Compound, Method, Remark, log10 k_des(200 °C) in s⁻¹, log10 k_des(300 °C) in s⁻¹, log10 k_des(400 °C) in s⁻¹
TiI₃ adsorbed on the Si-terminated C54 TiSi₂(111) surface, detailed balance with unit sticking on RPBE//rev-vdW-DF2, the same calculation in rev-vdW-DF2 missed its lab check on binding energies, 4.8, 7.0, 8.5
surface-bound AlH₂(CH₃) on aluminum-terminated RuAl(100), detailed balance with unit sticking on RPBE//rev-vdW-DF2, the same calculation in rev-vdW-DF2 missed its lab check on binding energies, -1.6, 1.8, 4.1
MoOF₃ adsorbate on Mo(110), detailed balance with unit sticking on optB88-vdW//rev-vdW-DF2, the same calculation in rev-vdW-DF2 missed its lab check on binding energies, -25.4, -17.6, -12.2
surface-bound SiCl₂ on silicon-terminated TaSi₂(101̄2), detailed balance with unit sticking on optB88-vdW//rev-vdW-DF2, the same calculation in rev-vdW-DF2 missed its lab check on binding energies, -3.4, 0.0, 2.4